compound & space group & theory & remark & ΔH$_{f}$ [eV atom⁻¹] \\
\hline
SrCaNi2Ag2Si4 & C222 & vdW-DF-cx & - & -0.41 \\
In1 O8 Sc3 Zn2 & R$\bar{3}$m, No. 166 & WC & doubtful: it includes the strain energy of another functional's geometry & -2.61 \\
Ca1 In2 Si2 & P$\bar{3}$m1, No. 164 & PET-OMAD-S (machine-learned potential) & - & -0.16 \\
WMoRu5Ag & Amm2 & HSE06 hybrid DFT & doubtful: it includes the strain energy of another functional's geometry & 0.15 \\
Mg1 Mo1 Rh2 & P4/mmm, No. 123 & BLYP & - & -0.40 \\
Mg2CdZn3O6 & P3m1 & r2SCAN+rVV10 & doubtful: it includes the strain energy of another functional's geometry & -2.03 \\
Ag2MgGeSe2Te2 & C2 & r2SCAN meta-GGA & - & -0.42 \\
C2 K2 Mg1 O6 & R$\bar{3}$m, No. 166 & DFT (PBEsol) & - & -1.99 \\
Al3 Ir1 Ti2 & R$\bar{3}$m, No. 166 & TPSS & doubtful: it includes the strain energy of another functional's geometry & -0.61 \\
TiMoCAs & P63mc & r2SCAN meta-GGA & - & -0.67 \\
Z-phase TaCrN & - & DFT (PBEsol) & - & -0.90 \\
Sc2AsPS8 & P1 & r2SCAN+D3(BJ) & - & -1.08 \\
Al1 Ga1 Ti2 & Fm$\bar{3}$m, No. 225 & MACE-MPA-0 (machine-learned potential) & - & -0.28 \\
Ga1 Ge1 Rh1 Ru1 & F$\bar{4}$3m, No. 216 & AM05 & - & -0.48 \\
Ag1 Sn2 Te3 & Immm, No. 71 & PET-MAD-S 1.6 (machine-learned potential) & - & -0.21 \\
TiW2NbC4 & Pmm2 & HSE06 hybrid DFT & - & -0.36 \\
Cu2 Si2 Yb1 & I4/mmm, No. 139 & r2SCAN meta-GGA & - & -0.54 \\
Ta2NbAu & P4/mmm & HSE06 hybrid DFT & - & -0.07 \\
BaSr3H4As4 & Imm2 & r2SCAN meta-GGA & - & -0.81 \\
NaIn3P2Te2 & P-4m2 & r2SCAN+D3(BJ) & doubtful: it includes the strain energy of another functional's geometry & -0.51 \\
Al2 Au3 Sc1 & P4/mmm, No. 123 & vdW-DF-C09 & - & -0.56 \\
Al1 As4 Ga6 P3 & R3m, No. 160 & PET-OMAD-S (machine-learned potential) & - & -0.36 \\
Ag1 Sc4 Zn1 & P4/mmm, No. 123 & HSE06 hybrid DFT & doubtful: it includes the strain energy of another functional's geometry & -0.19 \\
F2 H1 Li3 & P$\bar{3}$m1, No. 164 & rev-vdW-DF2 & - & -2.18 \\